First-principles data

Compound; Symmetry; System; Method; Remark; Result
In-Ga-Zn oxide (amorphous, 3:2:1 metal atomic ratio); -; "O atom (bonded to 2 In, 1 Ga and 1 Zn; to 1 In, 1 Ga and 1 Zn without the defect; 2.43 Å from the defect) at interstitial H (charge -1; as H on metal; nearest metals In at 1.9 Å, In at 1.9 Å, Zn at 2.3 Å, In at 2.7 Å and Ga at 3.3 Å)"; DFT-r2SCAN; "not checked against measurements; a learned potential made the glass; usually not the lowest form at this charge; without the cell's charged background, about 0.2 eV higher per unit of positive charge; with the core hole its sign may differ"; "initial-state O 1s core-level binding energy shift relative to the O average in the defect-free film 0.56 eV; initial-state chemical shift of the O 1s XPS binding energy from the same atom's defect-free value 0.17 eV"
first transition state along the NH₃-mediated Si–N hydrolysis pathway of an aqueous SiH(OH)₂-NHSiH₃ cluster representing Si3N4; -; "3 further explicit waters, etchant at 1 mol/L, associative path; at this point: Si-O forms and H transfer"; ωB97M-V/SMD//B3LYP-D4; -; "Wiberg bond order between the central Si and the leaving N 0.72; IAO-derived charge of the silicon center 1.58 e; IAO charge on the leaving N -1.17 e; Wiberg bond order (WBO) of the forming silicon–oxygen bond 0.42"
fluorinated (111) facet of bixbyite Y₂O₃ carrying 3.1 F per square nanometre; -; reaction Y(NMe2)2* + F* → Y vacancy + YF(NMe2)2(g) at a top Y atom (originally bonded to 3 O and 3 F), simulation cell with a 1.94 nm² cross-section parallel to the surface; RPBE//r2SCAN+rVV10; "not checked against measurements; a state may be metastable"; etch product desorption energy 3.62 eV
heavily doped InSb (F-43m) with 6.25% substitution of In by Si ([Si] = 9.0×10²⁰ cm⁻³); -; non-SOC calculation, ordered array of charge-neutral dopants, undoped r2SCAN+rVV10 cell parameters; DFT-r2SCAN; "not checked against measurements; the doped cell's gap is inverted"; rms electron–defect scattering matrix element of the dopant multiplied by supercell volume Ω, for q = 0.96 Å⁻¹ at 0.72 eV from the conduction band edge 81 eV Å³
hydroxylated monoclinic HfO2(-111), with 2.3 terminal OH and 2.3 bridging OH per nm²; -; reaction O-H* + SiH2Me2 → O-SiHMe2* + H2 (first ligand exchange), 1.31 nm² cell; transition-state theory on rev-vdW-DF2//r2SCAN+rVV10; "r2SCAN+rVV10 missed its lab check on barriers; a higher saddle may lie on the way; other bonds change too"; "log10 of the rate constant (s⁻¹) for reaction from the adsorbed state at 300 °C 6.4; log10 of the rate constant (s⁻¹) for reaction from the adsorbed state at 400 °C 7.3"
non-crystalline InGaZnO₄ carrying 6.9 OH per nm² of surface; -; "C atom (in C2H6AlO; bonded to 2 H, C and Al) of the adsorbed product of the step O-AlEt2* + H2O → O-AlEt(OH)* + C2H6 (earlier: AlEt3 monomer binds at O-H and loses Et as C2H6), surface coverage 0.86 nm⁻²"; HSE06 ΔSCF on r2SCAN+rVV10 geometries; "not checked against measurements; one small patch, and a learned potential made the glass; the surface is metastable, as it has a lower form; the product may have lower forms"; binding-energy shift ΔEB of the C 1s level relative to C with 2 H, C and Al as neighbors in gaseous Et3Al -1.51 eV
In-Ga-Zn oxide (amorphous, 1:1:2 metal atomic ratio); -; "Ga atom (neighbours O at 1.81, 1.82 and 1.86 Å; nearest metal Ga at 2.85 Å; 1.98 Å from the defect) with the most spin in its sphere at an O vacancy with one H 3.4 Å away (charge 0; as H on metal; the missing O was bonded to 2 Ga and 1 Zn; the metals nearest to the vacant site are Ga at 1.3 Å, Ga at 2.0 Å, Zn at 2.6 Å, Zn at 3.1 Å and Zn at 3.4 Å)"; LAK on r2SCAN geometries; "a learned potential made the glass; this form is never the stable one in HSE06"; "atomic s spin population ρs in the PAW sphere 0.058 electrons; np↑ − np↓ within the atomic PAW sphere 0.093 electrons; on-site d spin population (PAW sphere) 0.012 electrons"
clean AlN(10-10); -; "reaction Mg(C5H5)2(g) → MgC5H5* + C5H5* (dissociative adsorption; MgC5H5 goes to the Al atom and C5H5 to the N atom) at two top atoms that face each other across a trough (bare Al and bare N), 1.23 nm² cell"; RPBE//r2SCAN+rVV10; not checked against measurements; "E_ads before reaction (negative = bound) -1.39 eV; reaction energy for the lowest-energy site found, from separated reactants to product 1.52 eV"
Er-doped antipolar orthorhombic Pbca ZrO₂ with 6.25% Er on the cation sites and 1.56% charge-compensating O vacancies on the O sites; -; coherent with the (111) plane of the polar phase at 0% biaxial strain, in its own most stable orientation, one SQS supercell (Zr₃₀Er₂O₆₃); HSE06 on r2SCAN+rVV10 geometries; "not checked against measurements; 4f levels left out"; "highest occupied energy level vs. that of the ferroelectric Pca2_1 film, aligned on the anions -0.11 eV; CBM position referenced to the CBM of the polar Pca21 film, using anion alignment 0.00 eV"
sapphire (Al₂O₃); -; substitutional technetium impurity at the aluminum site, charge +2, spin 1, about C1 symmetry, nucleus: O with 3 Al at 1.91 to 2.07 Å and 1 Tc at 1.99 Å, 1.99 Å from the atom with the most spin; DD-PBE0 on HSE06 geometries; -; "¹⁷O isotropic hyperfine coupling constant -1.56 MHz; ¹⁷O dipolar hyperfine coupling T (A∥ = a_iso + 2T) -3.41 MHz; nuclear quadrupole coupling constant of ¹⁷O 3.34 MHz; local spin population from Voronoi analysis 0.035 electrons"
CH₃CHC(a) → CH₂CHC(a) + H(a) on the Si-terminated (110) face of Mo₅Si₃; -; -; harmonic transition-state theory on rev-vdW-DF2; this method missed its lab check on barriers; "log10 of the forward rate constant in s⁻¹ at 200 °C 2.1; log10 of the forward rate constant in s⁻¹ at 300 °C 3.9; log10 of the forward rate constant in s⁻¹ at 400 °C 5.3; log10 of the reverse rate constant in s⁻¹ at 300 °C, per site at unit coverages 3.6"
a-SiO₂, surface OH number density = 4.1 per nm²; -; "etch step (*O)SiF3 + HCl(g) + H2O(g) → *OH + H2O(g) + SiClF3(g) (HCl breaking the last Si-O back bond, with H2O as the proton's relay; once the site has reacted with 2 HF), site with one Si atom initially bonded to three F (1.56, 1.57, 1.57 Å) and one O (1.60 Å), 1.45 nm² surface cell"; ωB97M-V//r2SCAN+rVV10; "not checked against measurements; one patch of a glass that a learned potential made; one site of one small amorphous model; the surface is metastable, as it has a lower form"; "E_rxn, isolated reactants to isolated products 0.38 eV; energy of the adsorbed products relative to the separated reactants, before desorption -0.32 eV; total desorption energy of both volatile products 0.70 eV"
Al/Al(111), single adatom at a B-type step with alternating Al and Co edge atoms; -; -; DFT-PBEsol; "the same calculation in r2SCAN+rVV10 missed its lab check on barriers; the adatom is metastable, as it's lower once it enters or rearranges the surface; the clean slab's structure differs between functionals; the added element's arrangement is assumed"; "interlayer hopping barrier Ea, upper step edge → lower terrace 0.029 eV; activation energy for step descent via the exchange mechanism, starting at the upper edge 0.049 eV"
vapor-phase ligand metathesis of GeCl₂(CH₃)₂ with Al(CH₃)₃ giving GeCl(CH₃)₃ and Al(CH₃)₂Cl; -; -; ωB97X-D3(BJ); -; "Ge-C bond length in the first product (bond formed by the reaction) 1.94 Å; Mayer bond order of the new Ge-C bond in the first product 1.07; Hirshfeld partial charge on the Ge atom of the first product 0.42 e; Al-Cl bond length in the second product (bond formed by the reaction) 2.11 Å; MBO(Al–Cl) for the new bond in the second product 1.14; net charge on Al in the second product from Hirshfeld population analysis 0.58 e"
H₂O* → OH* + H* on Rh(111) precovered with 3.0 PF₃/nm²; -; 1.01 nm² of surface per periodic cell; rev-vdW-DF2; this method missed its lab check on clean surfaces' barriers; "activation energy from the adsorbed reactant 1.02 eV; reverse activation energy relative to the separately adsorbed products 0.97 eV; ETS relative to the gas-phase reactant 0.44 eV; ΔΔE_TS (covered − clean, each vs. gas phase) 0.02 eV"
a-InZnO (In:Zn = 1:2); -; "O atom (bonded to 1 In and 3 Zn; 2.98 Å from the defect) at an O vacancy with one H 3.9 Å away (charge -1; as H on metal; the missing O was bonded to 1 In and 3 Zn; the metals nearest to the vacant site are In at 1.7 Å, Zn at 1.8 Å, In at 2.4 Å, In at 2.5 Å and Zn at 3.2 Å)"; DFT-r2SCAN; "such values missed their lab check; a learned potential made the glass; it may ionize in a larger cell; metals trap two of the electrons, and in HSE06 such forms are almost never as stable as charge +1; includes a lasting rearrangement of the glass"; "electric quadrupole coupling constant C_Q of the O-17 nucleus -1.40 MHz; asymmetry parameter of the nuclear quadrupole interaction 0.17"
B1 MgO; -; scandium–vacancy defect pair (Sc_Mg–V_Mg), charge +1, spin 1, about C2v symmetry, nucleus: Sc with 6 O at 2.04 to 2.18 Å, part of the defect, 4.6 Å from the atom with the most spin; DFT-HSE06; "transition-metal guests' couplings missed their lab check; HSE06, which gave the structure, may spread the hole too far"; "isotropic ⁴⁵Sc hyperfine coupling constant A_iso -0.10 MHz; b(⁴⁵Sc) (where A∥ = a + 2b) 0.13 MHz"
rutile (TiO₂); -; substitutional manganese impurity at the titanium site, charge 0, spin 3/2, about D2h symmetry, nucleus: Mn with 6 O at 1.90 to 1.93 Å, part of the defect and with the most spin; r2SCAN on HSE06 geometries; "transition-metal guests' couplings missed their lab check; the orbital term is left out, and may be large"; "A_iso(⁵⁵Mn) -112 MHz; A_aniso(⁵⁵Mn) (A∥ = A_iso + 2A_aniso) 2.07 MHz"
gas-phase DEA reaction SnCl₃(NSi₂H₆) + e⁻ → SnCl₂(NSi₂H₆) + Cl⁻; -; -; CCSD(T)//ωB97X-D3(BJ); not checked against measurements; minimum energy thermochemically required for the reaction at 0 K 0.14 eV
an antiparallel bilayer of CdI2-type ZnBr2 sliding from AbC AcB to AbC BaC stacking; -; sites lettered from the bottom, anions in capitals; DFT (LDA); "not checked against measurements; the LDA lacks long-range dispersion"; interlayer binding energy per unit area 7.56 meV/Å^2
interstitial H in amorphous SnO2; -; Fermi level at the conduction band minimum, against ½H2; DFT-r2SCAN; "a learned potential made the glass; not checked against measurements"; "sample-to-sample standard deviation of the lowest-energy-site formation energy, charge state +1 0.10 eV; standard deviation across samples of the formation energy at the most stable site in charge state -1 (hydride only for charge -1) 0.19 eV"
reaction MoO2(acac)2* → MoO(acac)2* + O* on Mo(110) precovered with 1.1 acac per nm²; -; 1.75 nm² cell, acac: acetylacetonate; harmonic transition-state theory on RPBE//rev-vdW-DF2; "the program warned about an electronic state; the saddle has no imaginary mode on a rigid slab; the search may have missed a lower arrangement of the layer; may be too fast, as any rise to the separated fragments isn't counted"; "log10 of the forward rate constant in s⁻¹ at 200 °C 8.5; log10 of the forward rate constant in s⁻¹ at 300 °C 9.2; log10 of the forward rate constant in s⁻¹ at 400 °C 9.7"
Ru; No. 194; decohesion at a (0001) layer of rhodium atoms substituting for ruthenium, 3.95 Rh atoms/nm² (1 per 4 primitive surface cells), charge-neutral supercell, cleaved between atomic layers 2.13 Å apart; PBEsol on rescaled r2SCAN geometries; the same calculation in r2SCAN missed its lab check; "segregation energy per Rh atom from the bulk to the relaxed fracture surface (negative for an embrittler) -0.34 eV; relative change in relaxed W_sep vs. the pure crystal -3.6 %"
amorphous CaMgSi2O6; -; reaction Si-O + NH3 → Si-NH2 + H-O of one molecule with one Si-O bond, at one 1.65 Å bond picked for a low product, with the attacked Si bonded to 4 O, and the leaving O to 1 Si and 2 Mg at angles of 113° and 125° to the bond; rev-vdW-DF2 on r2SCAN+rVV10 geometries; "barely checked against measurements; a learned potential made the glass; probably about 0.2 eV too low, to judge by coupled cluster on molecules; the search is unsure in glasses with a metal"; TS energy (relative to the isolated molecule and bare glass) 2.18 eV